{"formula": "TiSi2", "sg": "Fddd", "case": "H trapped at a vacancy of Ti, H next to 2 Si and 1 Ti", "xc": "r²SCAN", "remark": "not checked against measurements", "binding energy E_b between the vacancy and the H interstitial (zero-point vibrations omitted, positive if binding is favourable) [eV]": 0.25, "E_b of interstitial H to the vacancy (with ZPE, E_b > 0 for attraction) [eV]": 0.29}
{"formula": "bare MgO(100)", "case": "etch step HF(g) → F (on 1 Mg) + H (on 1 O) (HF splitting its H-F bond, starting over Mg and O), 1.41 nm² cell", "xc": "r²SCAN+rVV10", "remark": "not checked against measurements; no saddle was found", "activation energy relative to the start of the reaction path [eV]": 0.00}
{"formula": "amorphous In-Ga-Zn oxide (In:Ga:Zn = 3:1:1)", "case": "In atom (bonded to 5 O; 3.20 Å from the defect) at an O vacancy holding two H (charge +2; as one H on metal and a hydroxyl; the missing O was bonded to 3 In and 1 Ga; nearest metals Ga at 1.7 Å, In at 2.3 Å, In at 2.6 Å, In at 2.9 Å and In at 3.3 Å)", "xc": "r²SCAN", "remark": "not checked against measurements; a learned potential made the glass; without the cell's charged background, about 0.2 eV higher per unit of positive charge; with the core hole its sign may differ", "In 1s XPS binding energy shift (initial-state approximation) referenced to the mean of all In sites in the defect-free film [eV]": 0.12, "In 1s BE shift (initial state only, same atom, defective minus pristine) [eV]": -0.02}
{"formula": "aluminum as an impurity at the Σ = 11 (332) symmetrical tilt boundary about [1-10] in b.c.c. molybdenum", "case": "segregant areal density 1.07 nm^-2", "xc": "GGA-PBEsol", "remark": "the same calculation in r2SCAN missed its lab check", "most negative segregation energy among the sites, from the most stable site in bulk Mo (negative = attractive) [eV]": -0.07}
{"formula": "amorphous indium gallium zinc oxide with an atomic ratio of In:Ga:Zn = 3:1:2", "case": "O atom (bonded to 3 In and 1 Zn; 3.17 Å from the defect) at an O vacancy holding one H (charge -1; as H on metal; the missing O was bonded to 3 In; nearest metals In at 1.5 Å, In at 2.2 Å, Ga at 2.5 Å, In at 2.7 Å and In at 3.5 Å)", "xc": "r²SCAN", "remark": "such values missed their lab check; a learned potential made the glass; it may ionize in a larger cell; metals trap two of the electrons, and in HSE06 such forms are almost never as stable as charge +1; includes a lasting rearrangement of the glass", "¹⁷O quadrupolar coupling constant C_Q [MHz]": -1.83, "electric field gradient asymmetry parameter": 0.48}
{"formula": "Al2Cu", "sg": "I4/mcm", "case": "vacancy-mediated Al self-diffusion jump, migration path of 2.7 Å, initial-to-final site vector (-0.32, -0.32, 0) in crystal coordinates", "xc": "r²SCAN", "remark": "not checked against measurements", "activation barrier for the jump [eV]": 0.53}
{"formula": "isolated neutral Ga–Ir diatomic system", "case": "lowest state found, E(AB) − E(A) − E(B)", "xc": "scalar-relativistic LDA", "remark": "not checked against measurements", "interaction energy at a separation of 0.8 Å [eV]": 468.2, "interaction energy at a separation of 0.9 Å [eV]": 281.9}
{"formula": "GaInZnO4", "sg": "R3m", "case": "Fe_In center, ordered structure, neutral defect, 5 unpaired electrons, directionally averaged", "xc": "HSE06 (partly with r²SCAN force constants) + T-matrix and Boltzmann transport", "remark": "the same calculation in r2SCAN missed its lab check; leaves out scattering by the defect's spin or reorientation; the real, disordered material conducts heat much less well", "defect concentration for a 10% reduction in lattice thermal conductivity at 300 K [cm⁻³]": 2.3e+20}
{"formula": "4H-SiC (P63mc) with Ge on 6.25% of the Si sites (3.0×10²¹ cm⁻³)", "case": "periodic array of neutral dopants, site beside 4 C (hexagonal), at the undoped r2SCAN lattice, site symmetry 3m", "xc": "r²SCAN", "remark": "not checked against measurements; another form is close in energy, and other methods may prefer it", "Δc/c upon cell relaxation [%]": 0.313, "relative change in lattice parameter perpendicular to c at zero stress [%]": 0.313, "linear lattice strain per unit dopant concentration [Å3]": 1.03, "calculated bandgap shift caused solely by the dopants' lattice strain [eV]": 0.001}
{"formula": "AlRu", "sg": "Pm-3m", "case": "fully relaxed (123)[11-1] shear deformation", "xc": "GGA-PBEsol", "remark": "past the first instability in r2SCAN", "shear stress based on instantaneous area at a shear strain γ of 21% [GPa]": 18.9, "shear stress based on instantaneous area at a shear strain γ of 24.5% [GPa]": 19.9, "shear stress based on instantaneous area at a shear strain γ of 25.8% [GPa]": 20.0, "shear stress based on instantaneous area at a shear strain γ of 28% [GPa]": 19.8, "shear stress based on instantaneous area at a shear strain γ of 31.5% [GPa]": 18.5}
{"formula": "CH3CH(CH3)NH2* dissociation to CH3C(CH3)NH2* + H* at the (111) surface of rhodium", "xc": "rev-vdW-DF2", "stretched C-H bond length in the TS geometry (bond breaking) [angstrom]": 1.47, "TS imaginary mode frequency with a frozen slab (absolute value) [cm^-1]": 797, "net atomic Bader charges summed over the adsorbate in the transition state [e]": 0.18, "ZPE(TS) − ZPE(reactant state) [eV]": -0.16}
{"formula": "amorphous SiOCN with 11% H (modelled as Si40O40N18C10H14)", "case": "reaction Si-C + NH3 → Si-NH2 + H-C of one molecule with one Si-C bond, at one 1.89 Å bond picked for a low transition state, with the attacked Si bonded to 2 O, 1 N and 1 C, and the leaving C to 2 H and 2 Si at angles of 101°, 111° and 118° to the bond", "xc": "PBE0-D3(BJ) on r²SCAN+rVV10 geometries", "remark": "the glass is a bond-switching model", "calculated gamma-point energy gap of the simulation cell before exposure to the molecule [eV]": 6.46, "calculated supercell band gap at Γ with the unreacted molecule nearby [eV]": 6.35, "calculated E_g (Γ point, TS) [eV]": 4.41, "calculated product-state energy gap of the cell at the Gamma point [eV]": 6.42}